We ran r2SCAN+rVV10 on BaZrO₃ (100) (Pm3̄m)/CuI (101̄0) (P6₃mc) and found that its work of separation is 0.734 J/m², its shortest distance across is 1.84 Å and its interface dipole is -2.46 eV. When Ag (111) (Fm3̄m)/CdSe (112̄0) (P6₃mc), fit 3 is calculated with r2SCAN+rVV10 (remark: this method failed a lab check: work of separation), the work of separation is 0.852 J/m². We ran r2SCAN+rVV10 on PdSe (110) (P4₂/mbc)/AgAlSe₂ (101) (I4̄2d) and found that its work of separation is 0.203 J/m², its shortest distance across is 2.43 Å and its interface dipole is 0.0179 eV. When Al (111) (Fm3̄m)/Si (111) (Fd3̄m) is calculated with r2SCAN+rVV10 (remark: this method failed a lab check: work of separation), the work of separation is 2.12 J/m². When HfS₂ (0001) (P3̄m1)/SrS₂ (001) (I4/mcm) is calculated with r2SCAN+rVV10, the work of separation is 0.193 J/m², the shortest distance across is 3.33 Å and the interface dipole is 0.159 eV. When Fm-3m CaSe(100) on I-42m Cu2HgSiTe4(001) is calculated with r2SCAN+rVV10, the work of separation is 0.606 J/m², the shortest distance across is 2.41 Å and the interface dipole is -0.703 eV. We ran r2SCAN+rVV10 on Fm-3m ScSb(100) on P-42m AgIn5Se8(001) (remark: this method failed a lab check: work of separation) and found that its work of separation is 0.821 J/m². When CaF₂ (111) (Fm3̄m)/Tl₂PtCl₆ (111) (Fm3̄m) is calculated with r2SCAN+rVV10, the work of separation is 0.383 J/m², the shortest distance across is 2.54 Å and the interface dipole is -0.00534 eV. When CuCl (110) (F4̄3m)/LaAlO₃ (112̄0) (R3̄c) is calculated with r2SCAN+rVV10, the work of separation is 1.07 J/m², the shortest distance across is 1.85 Å and the interface dipole is 0.512 eV. We ran r2SCAN+rVV10 on TiB₂ (0001) (P6/mmm)/CdS (0001)B (P6₃mc), fit 4 (remark: this method failed a lab check: work of separation) and found that its work of separation is 3.90 J/m². We ran r2SCAN+rVV10 on Pd₇Se₄ (110) (P2₁2₁2)/CoSi (111) (P2₁3) and found that its work of separation is 2.93 J/m², its shortest distance across is 2.25 Å and its contact potential is 0.0290 eV. We ran r2SCAN+rVV10 on Pnnm PtGe2(101) on Fm-3m KCl(100) (remark: this method failed a lab check: work of separation) and found that its work of separation is 0.408 J/m². We ran r2SCAN+rVV10 on ZnSiN₂ (010) (Pna2₁)/MgSiN₂ (010) (Pna2₁) and found that its work of separation is 4.84 J/m², its shortest distance across is 1.75 Å and its interface dipole is 0.978 eV. We ran r2SCAN+rVV10 on Ir (111) (Fm3̄m)/HfS₂ (0001) (P3̄m1) (remark: this method failed a lab check: work of separation) and found that its work of separation is 1.11 J/m². We ran r2SCAN+rVV10 on I4/mcm CuAl2(211) on Pm-3m YB6(111), fit 2 and found that its work of separation is 1.80 J/m², its shortest distance across is 2.16 Å and its contact potential is 0.0207 eV. We ran r2SCAN+rVV10 on LaInO₃ (110) (Pnma)/CaNb₂O₆ (100) (Pbcn) and found that its work of separation is 1.58 J/m², its shortest distance across is 2.27 Å and its interface dipole is 1.24 eV.